Simulation summary

methylated a-SiO₂ (SiOCH model) with 2.8 Si-CH₃ and 1.4 OH per nm², reaction C-H* + RuO4 → C-(RuO4·H)* at a full inhibitor layer of (dimethylamino)trimethylsilane (bound by SiMe3(NMe2) + H* → SiC3H9* + C2H7N; 0.7 per nm²), 1.45 nm² cell by ωB97M-V//r2SCAN+rVV10 (remark: not checked against measurements; its electronic state is in doubt; one patch of a glass that a learned potential made; the slab may have a lower form) => ETS relative to the separated reactants 0.80 eV, activation barrier relative to the adsorbed state 1.38 eV, shift of the transition-state energy by the inhibitor, inhibited less uninhibited surface, each at its best site 0.01 eV
Cu₂O(100) surface bearing 5.6 bridging OH groups per nm², representing the native oxide of copper, reaction O-[C3H9Si]* + HfCl4 → O-HfCl3* + [C3H9Si]Cl at a full inhibitor layer of (dimethylamino)trimethylsilane (bound by SiMe3(NMe2) + H* → SiC3H9* + C2H7N; 2.8 per nm²), 1.43 nm² cell by rev-vdW-DF2//r2SCAN+rVV10 (remark: not checked against measurements) => ETS relative to the separated reactants 1.95 eV, activation barrier relative to the adsorbed state 2.28 eV
organosilicate glass (SiCOH) with one methyl group to three Si (modelled as Si30C10O55H30), reaction Si-O + HCl → Si-Cl + H-O of one molecule with one Si-O bond, lowest found in a search over such bonds by PBE0-D3(BJ) on r2SCAN+rVV10 geometries (remark: barely checked against measurements; the glass is a bond-switching model; probably about 0.2 eV too low, to judge by coupled cluster on molecules) => ETS (vs. free gas + empty glass) 0.78 eV
a-Ta₂O₅ with a surface OH coverage of 4.7 per nm², reaction [C2H3O2]H* + Ru(EtCp)2 → [C2H3O2]Ru(EtCp)* + EtCpH (Ru(EtCp)2 = bis(ethylcyclopentadienyl)ruthenium) at a full inhibitor layer of acetic acid (bound by AcOH + OH* → C2H3O2* + H2O; 3.9 per nm²), less one molecule per cell,, 1.27 nm² cell by ωB97M-V//r2SCAN+rVV10 (remark: not checked against measurements; from a constrained structure, not a true saddle; one patch of a glass that a learned potential made; the slab has a lower form) => ETS relative to the separated reactants 1.10 eV, activation barrier relative to the adsorbed state 2.68 eV
AlN(0001) with three NH₂ and one NH₃ per four surface Al atoms, reaction N-H* + MoOF4 → N-MoF4(OH)*, 1.00 nm² cell by HSE06-D3(BJ)//r2SCAN+rVV10 (remark: r2SCAN+rVV10 missed its lab check on barriers; a lower path may exist; other bonds change too; the polar slab has an unscreened field) => ETS relative to the separated reactants -0.40 eV
a-HfO₂ with a surface OH coverage of 6.7 per nm², reaction Hf(NMe2)4 → HfC8H24N4(H)* (in which the surface's O-H bond parts, with what it took from the surface in brackets; Hf(NMe2)4 = tetrakis(dimethylamido)hafnium) at a full inhibitor layer of 2,2,6,6-tetramethyl-3,5-heptanedione (enol) (bound by Hthd + OH* → C11H19O2* + H2O; 1.7 per nm²), 1.19 nm² cell by r2SCAN+rVV10 (remark: not checked against measurements; one patch of a glass that a learned potential made) => ETS relative to the separated reactants 0.94 eV, activation barrier relative to the adsorbed state 1.59 eV, shift of the transition-state energy by the inhibitor, inhibited less uninhibited surface, each at its best site 3.39 eV, reaction energy from the separated reactants to the adsorbed products -0.58 eV
bare Cu(111), reaction [C2F3O2]* + Hf(NMe2)4 → NMe2* + [C2F3O2]Hf(NMe2)3* (Hf(NMe2)4 = tetrakis(dimethylamido)hafnium) at a full inhibitor layer of CF3COOH (bound by CF3COOH → C2O2F3* + ½ H2; 6.1 per nm²), 1.48 nm² cell by rev-vdW-DF2//r2SCAN+rVV10 (remark: not checked against measurements; a lower path may exist; from a constrained structure, not a true saddle) => ETS relative to the separated reactants 4.45 eV
amorphous Si₃N₄ with 4.3×10¹⁴ cm⁻² NH₂ and 4.3×10¹⁴ cm⁻² NH, reaction N-[C4H8O]* + HfCp(NMe2)3 → N-Hf(C5H5)(NMe2)2* + [C4H8O]NMe2* (HfCp(NMe2)3 = (cyclopentadienyl)tris(dimethylamido)hafnium) at a full inhibitor layer of butanal (bound by butanal → C4H8O*; 0.9 per nm²), 1.16 nm² cell by r2SCAN+rVV10 (remark: not checked against measurements; a structure isn't fully relaxed; from a constrained structure, not a true saddle; its edge-sharing tetrahedra may be unusually reactive; one patch of a glass that a learned potential made; the slab has a lower form) => ETS relative to the separated reactants 4.48 eV, activation barrier relative to the adsorbed state 5.66 eV
bare W(110), reaction Hf(NMe2)4 → C8H23HfN4* + H* (by C-H scission; Hf(NMe2)4 = tetrakis(dimethylamido)hafnium) at a full inhibitor layer of HCOOH (bound by HCOOH → CHO2* + ½ H2; 7.4 per nm²), 1.48 nm² cell by optB88-vdW//r2SCAN+rVV10 (remark: not checked against measurements; the inhibitors move aside, over an unknown barrier) => ETS relative to the separated reactants -0.03 eV, activation barrier relative to the adsorbed state 1.26 eV, shift of the transition-state energy by the inhibitor, inhibited less uninhibited surface, each at its best site 2.90 eV, reaction energy from the separated reactants to the adsorbed products -1.01 eV
hydroxylated monoclinic ZrO2(-111), with 4.5 bridging OH per nm², reaction O-H* + HfCp2Cl2 → O-Hf(C5H5)Cl2* + CpH (HfCp2Cl2 = dichlorobis(cyclopentadienyl)hafnium), 1.33 nm² cell by rev-vdW-DF2//r2SCAN+rVV10 (remark: r2SCAN+rVV10 missed its lab check on barriers; a higher saddle may lie on the way; a lower path may exist; other bonds change too) => ETS relative to the separated reactants -0.17 eV, largest barrier from a minimum on the path itself 1.45 eV
clean cobalt (0001) surface, reaction Hf(NMe2)4 → Hf(NMe2)3* + NMe2* (Hf(NMe2)4 = tetrakis(dimethylamido)hafnium) at a full inhibitor layer of butanethiol (bound by BuSH → C4H9S* + ½ H2; 6.1 per nm²), 1.47 nm² cell by rev-vdW-DF2//r2SCAN+rVV10 (remark: not checked against measurements; a structure isn't fully relaxed; a surface atom is drawn up, over an unknown barrier; an inhibitor lifts off the surface, over an unknown barrier; from a constrained structure, not a true saddle; includes a rearrangement of the surface; the inhibitors move aside, over an unknown barrier) => ETS relative to the separated reactants 4.18 eV, activation barrier relative to the adsorbed state 4.60 eV
Cl/Si(100)-(2×1) at one Cl per dimer atom, reaction Cl* + SiMe3(NMe2) → NMe2* + SiMe3Cl (SiMe3(NMe2) = (dimethylamino)trimethylsilane), 1.18 nm² cell by ωB97M-V//r2SCAN+rVV10 (remark: r2SCAN+rVV10 missed its lab check on barriers; a higher saddle may lie on the way) => ETS relative to the separated reactants 1.07 eV